crystal & system & functional & remark & result \\
\hline
cyclo[CCH(O)CHCHCHCH]* + * → cyclo[CCCH(O)CHCHCH]* + H* over Ru(10-11) & - & harmonic transition-state theory on optB88-vdW//rev-vdW-DF2 & the same calculation in rev-vdW-DF2 missed its lab check on barriers & log10 of the rate constant of the forward reaction in s⁻¹ at 200 °C 8.4; log10 of the rate constant of the forward reaction in s⁻¹ at 300 °C 9.3; log10 of the rate constant of the forward reaction in s⁻¹ at 400 °C 9.9; log10(k_rev/s⁻¹) at 300 °C, per site at unit coverages 8.4 \\
the CsCl-type RuAl(110) / 12.7 C atoms per nm² / CsCl-type RuAl(110) junction & listed from the bottom up, close-packed rows parallel & r²SCAN + Landauer transport & this method missed its lab check on sharp joins of pure metals; an idealized interface; it has moments that may be an artifact; a lower structure may exist & area-specific resistance 2.74 fΩ m²; average probability of electron reflection 78.8 %; areal Landauer conductance 0.2880 ×10¹⁵ S/m² \\
Pbcn Hf0.5Zr0.5O2 (001) slab in vacuum (6 cation layers) & indices based on a 5.0 × 5.7 × 5.2 Å unit cell, layered Hf/Zr ordering, 2 adsorbed H2O per face, 28 Å² surface cell & r²SCAN on r²SCAN+rVV10 geometries & the same calculation in r2SCAN+rVV10 missed its lab check & E_surf (mean of both faces, relative to the crystal and free H2O at 0 K) -0.24 J m⁻²; adsorption energy per H2O relative to the bare film (negative if favorable) -1.725 eV \\
the reaction Ti(C6H6)2(g) + 2 SiH3N(CH3)2(g) → TiSi2(s) + 2 C6H6(g) + 2 CH3NCH2(g) + 4 H2(g) & - & optB88-vdW//rev-vdW-DF2 & this method missed its lab check, putting depositions too far uphill & ΔE_elec of reaction 1.29 eV; thermodynamic driving force as ΔG of reaction at 200 °C, each gas at 1 bar -2.08 eV; thermodynamic driving force as ΔG of reaction at 300 °C, each gas at 1 bar -2.69 eV; thermodynamic driving force as ΔG of reaction at 400 °C, each gas at 1 bar -3.30 eV \\